DFT results

NbPt2 (Immm) by r²SCAN+rVV10 -> bulk modulus B0 274 GPa